First-principles data

Within r²SCAN with spin–orbit coupling, n-type conduction in Al2 Ca1 O6 Si1 in Cc is found to have a thermoelectric power (TEP) at 600 K with doping of 1e+18 per cubic centimetre of -480 μV K⁻¹, a thermoelectric power (TEP) at 600 K with doping of 1e+19 per cubic centimetre of -285 μV K⁻¹ and a thermoelectric power (TEP) at 600 K with doping of 1e+20 per cubic centimetre of -115 μV K⁻¹. Within r²SCAN with spin–orbit coupling, hole carriers in Al2 Se1 Te3 Zn1 in P1 is found to have a thermoelectric power (TEP) at 600 K with doping of 1e+18 per cubic centimetre of 606 μV K⁻¹, a thermoelectric power (TEP) at 600 K with doping of 1e+19 per cubic centimetre of 411 μV K⁻¹, a thermoelectric power (TEP) at 600 K with doping of 1e+20 per cubic centimetre of 237 μV K⁻¹ and a thermoelectric power (TEP) at 600 K with doping of 1e+21 per cubic centimetre of 111 μV K⁻¹. Holes in K2PdCl4 in P4/mmm was studied in r²SCAN with spin–orbit coupling, where its thermoelectric power (TEP) at 600 K with doping of 1e+18 per cubic centimetre equals 778 μV K⁻¹, its thermoelectric power (TEP) at 600 K with doping of 1e+19 per cubic centimetre equals 579 μV K⁻¹, its thermoelectric power (TEP) at 600 K with doping of 1e+20 per cubic centimetre equals 381 μV K⁻¹ and its thermoelectric power (TEP) at 600 K with doping of 1e+21 per cubic centimetre equals 183 μV K⁻¹. Within r²SCAN with spin–orbit coupling, hole carriers in BiAsO₄ (bismuth orthoarsenate) in I4₁/a is found to have a thermoelectric power (TEP) at 600 K with doping of 1e+18 per cubic centimetre of 729 μV K⁻¹, a thermoelectric power (TEP) at 600 K with doping of 1e+19 per cubic centimetre of 531 μV K⁻¹, a thermoelectric power (TEP) at 600 K with doping of 1e+20 per cubic centimetre of 334 μV K⁻¹ and a thermoelectric power (TEP) at 600 K with doping of 1e+21 per cubic centimetre of 151 μV K⁻¹. N-type conduction in Sc₂Te₃ (scandium sesquitelluride) in Fddd was studied in r²SCAN with spin–orbit coupling (remark: The undoped crystal's own electrons and holes change the coefficient by 10 μV/K or more up to 10²⁰ per cm³ at 300 K, up to 10²⁰ at 600 K and up to 10²⁰ at 900 K, and the second set's often at heavier doping and lower temperature too. Those values hang on the overlap, and on giving electrons and holes the same relaxation time. r2SCAN can close a real gap. HSE06 gives these bands a gap of 0.26 eV), where its thermoelectric power (TEP) at 600 K with doping of 1e+18 per cubic centimetre equals -18 μV K⁻¹, its thermoelectric power (TEP) at 600 K with doping of 1e+19 per cubic centimetre equals -35 μV K⁻¹, its thermoelectric power (TEP) at 600 K with doping of 1e+20 per cubic centimetre equals -129 μV K⁻¹ and its thermoelectric power (TEP) at 600 K with doping of 1e+21 per cubic centimetre equals -63 μV K⁻¹. Hole carriers in CsAl(SO₄)₂ (aluminum cesium sulfate) in P3̄m1 was studied in HSE06 with spin–orbit coupling, where its thermoelectric power (TEP) at 600 K with doping of 1e+18 per cubic centimetre equals 842 μV K⁻¹, its thermoelectric power (TEP) at 600 K with doping of 1e+19 per cubic centimetre equals 644 μV K⁻¹, its thermoelectric power (TEP) at 600 K with doping of 1e+20 per cubic centimetre equals 445 μV K⁻¹ and its thermoelectric power (TEP) at 600 K with doping of 1e+21 per cubic centimetre equals 245 μV K⁻¹. Within r²SCAN with spin–orbit coupling, n-type conduction in B3 Li1 S6 Sr1 in Cc is found to have a thermoelectric power (TEP) at 600 K with doping of 1e+18 per cubic centimetre of -739 μV K⁻¹, a thermoelectric power (TEP) at 600 K with doping of 1e+19 per cubic centimetre of -541 μV K⁻¹, a thermoelectric power (TEP) at 600 K with doping of 1e+20 per cubic centimetre of -342 μV K⁻¹ and a thermoelectric power (TEP) at 600 K with doping of 1e+21 per cubic centimetre of -141 μV K⁻¹. Electrons in WO3 in P21/c was studied in r²SCAN with spin–orbit coupling, where its thermoelectric power (TEP) at 600 K with doping of 1e+18 per cubic centimetre equals -649 μV K⁻¹, its thermoelectric power (TEP) at 600 K with doping of 1e+19 per cubic centimetre equals -451 μV K⁻¹, its thermoelectric power (TEP) at 600 K with doping of 1e+20 per cubic centimetre equals -255 μV K⁻¹ and its thermoelectric power (TEP) at 600 K with doping of 1e+21 per cubic centimetre equals -85 μV K⁻¹.